MgZnCdO3 [P1] by r2SCAN => mean nearest-neighbour (NN) distance of cadmium for a coordination number of 4 2.192 Å
Cd3ZnTe4 [Pm, #6] by r2SCAN => mean nearest-neighbour (NN) distance of cadmium for a coordination number of 4 2.830 Å
MgZnCd3Te5 [P1, #1] by PBEsol => mean nearest-neighbour (NN) distance of cadmium for a coordination number of 4 2.809 Å
Cd3ZnS3Se [Pm, #6] by HSE06 => mean nearest-neighbour (NN) distance of cadmium for a coordination number of 4 2.567 Å
BeCd3Te4 [Cm, #8] by r2SCAN => mean nearest-neighbour (NN) distance of cadmium for a coordination number of 4 2.823 Å
Zn4Cd2Te5Se [Cm, #8] by HSE06 => mean nearest-neighbour (NN) distance of cadmium for a coordination number of 4 2.774 Å, mean nearest-neighbour (NN) distance of zinc for a coordination number of 4 2.654 Å
Mg5CdSe6 [Cm, #8] by HSE06 => mean nearest-neighbour (NN) distance of cadmium for a coordination number of 4 2.656 Å, mean nearest-neighbour (NN) distance of magnesium for a coordination number of 4 2.579 Å
Cd3HgSe4 [Cm] by r2SCAN => mean nearest-neighbour (NN) distance of cadmium for a coordination number of 4 2.657 Å, mean nearest-neighbour (NN) distance of mercury for a coordination number of 4 2.677 Å
Zn3Cd2In2S8 [F222, #22] by r2SCAN => mean nearest-neighbour (NN) distance of cadmium for a coordination number of 4 2.530 Å
Zn2CdAl3Bi3Te3 [Cm, #8] by r2SCAN => mean nearest-neighbour (NN) distance of cadmium for a coordination number of 4 2.860 Å, mean nearest-neighbour (NN) distance of zinc for a coordination number of 4 2.695 Å
ZnCd2HgS3Se [Pm] by HSE06 => mean nearest-neighbour (NN) distance of cadmium for a coordination number of 4 2.562 Å, mean nearest-neighbour (NN) distance of zinc for a coordination number of 4 2.426 Å
MgCd2Ge3As6 [C2, #5] by r2SCAN => mean nearest-neighbour (NN) distance of cadmium for a coordination number of 4 2.615 Å